We ran HSE on LaAlCO (P63mc) and found that its calculated band gap is 2.02 eV.
We ran HSE on Ba$_2$PdO$_4$ (Cmmm) and found that its calculated band gap is 1.71 eV.
When Sc$_2$InN$_3$ (I4/mmm) (+2.25% isotropic strain within the (001) plane) is calculated with GW (G0W0 from HSE06), the calculated band gap is 1.71 eV.
Measurements on unstrained TlBiS2 (R-3m) find a band gap of 0.4 eV. When TlBiS2 (R3m) (on the lattice of TlBiSe2) is calculated with GW (G0W0 from HSE06), the calculated band gap is 1.77 eV.
We ran r2SCAN+SOC on Ca2In3Sn (Cm) and found that its calculated band gap is 0.00 eV.
We ran GGA-PBEsol on Zr4Co4ZnAg (C2/m) and found that its calculated band gap is 0.00 eV.
When NbCr7 (I4/mmm) is calculated with HSE, the calculated band gap is 0.00 eV.
When ScGaAl$_2$N$_4$ (P-42m) (uniaxially strained by -1.5% along [001]) is calculated with DD-r2SCANH, the calculated band gap is 4.80 eV.
We ran HSE on Ba$_3$Ga$_2$O$_6$ (I4/mmm) (in the Sr$_3$Ga$_2$O$_6$ lattice) and found that its calculated band gap is 3.02 eV.
When Zr$_3$C$_2$ (P-3m1) (+1.5% isotropic strain within the (11-20) plane) is calculated with LDA, the calculated band gap is 0.00 eV.
When MgInAlO$_4$ (Imma) is calculated with r2SCAN+D3(BJ)-ATM, the calculated band gap is 3.43 eV.
When Ba$_2$TiSnO$_6$ (Fm-3m) is calculated with mBEEF, the calculated band gap is 3.24 eV.
When MgHfN$_2$ (R-3m) (at a pressure of 10 GPa) is calculated with r²SCAN, the calculated band gap is 1.55 eV.
We ran HSE on NaLaAuSb (F-43m) and found that its calculated band gap is 0.41 eV.
When MgLu3O (Pm-3m) (+3% biaxial strain in the (111) plane) is calculated with LDA, the calculated band gap is 0.00 eV.
When NdGeBi (Cmcm) is calculated with HSE, the calculated band gap is 0.00 eV.
When CoPtSi4 (P4/mmm) (at 12 GPa) is calculated with BEEF-vdW, the calculated band gap is 0.00 eV.
When LuTi$_2$Al$_4$ (I4/mmm) is calculated with OFR2, the calculated band gap is 0.00 eV.
When Zn$_6$S$_2$Se$_3$Te (P3m1) is calculated with PBE0, the calculated band gap is 2.00 eV.
When ordered Sn$_{0.75}$Ge$_{0.25}$O$_2$ (Pmmm) is calculated with GW (G0W0 from r2SCAN), the calculated band gap is 2.89 eV.
We ran HSE on MgCuAl (Imma) and found that its calculated band gap is 0.00 eV.
When Sr$_4$Po$_3$S (Pm-3m) is calculated with GGA-PBEsol, the calculated band gap is 1.56 eV.
When Ca2SnSiAs4 (I-4) is calculated with HSE, the calculated band gap is 1.69 eV.
We ran HSE on Hf$_6$VMoSi$_4$ (C2/m) and found that its calculated band gap is 0.00 eV.
We ran HSE on Y2ZrZn (P4mm) (on the lattice of Sc2ZrZn) and found that its calculated band gap is 0.00 eV.
When BaSr$_2$Ga$_4$O$_9$ (R32) (in the BaSr$_2$In$_4$O$_9$ lattice) is calculated with LDA, the calculated band gap is 0.67 eV.
We ran GLLB-SC on GaTeH (P1) and found that its calculated band gap is 2.12 eV.
We ran HSE on KHSe (Ama2) and found that its calculated band gap is 3.63 eV.
When Sc3AlGeO8 (Cm) is calculated with GGA-PBEsol, the calculated band gap is 3.41 eV.
We ran r2SCAN+D3(BJ) on ordered Mg$_{0.75}$Zn$_{0.25}$O (P-6m2) and found that its calculated band gap is 3.01 eV.
When SrH$_2$PbO$_2$BrCl (Cm) (uniaxially strained by +1% along [100]) is calculated with HSE, the calculated band gap is 4.40 eV.
We ran HSE on B$_4$N$_2$PAs (Pmm2) and found that its calculated band gap is 0.83 eV.